[phonons alone in r2SCAN, at 300 K] Y3InN2 [P63/mmc]: electron mean free path λ at 300 K (r2SCAN, with any SOC correction) = 6.3 nm, electron-phonon resistivity ρ_e-ph at T = 300 K = 34.90 micro-ohm cm